DFT results

According to r²SCAN + T-matrix and Boltzmann transport, F_C in 4H-carborundum (4H polytype, off-center F on the hexagonal C site, charge state -1, free-carrier scattering neglected, defect concentration 1×10²⁰ cm⁻³, directionally averaged) (remark: this method missed its lab check on dopants that give free carriers; the defect's scattering is probably a little low) has a lattice thermal conductivity at 300 K with a boundary scattering length of 20 nm of 22.6 W/(m K), a lattice thermal conductivity at 300 K with a boundary scattering length of 100 nm of 43.4 W/(m K) and a lattice thermal conductivity at 300 K with a boundary scattering length of 1000 nm of 73.2 W/(m K).

According to r²SCAN + T-matrix and Boltzmann transport, Mn_Al in AlN (aluminium nitride) (charge q = 0, 2S = 4, n_def = 1×10²⁰ cm⁻³, direction-averaged) (remark: this method missed its lab check; leaves out scattering by the defect's spin or reorientation) has a lattice thermal conductivity at 300 K with a boundary scattering length of 20 nm of 28.9 W/(m K), a lattice thermal conductivity at 300 K with a boundary scattering length of 100 nm of 59.0 W/(m K) and a lattice thermal conductivity at 300 K with a boundary scattering length of 1000 nm of 96.7 W/(m K).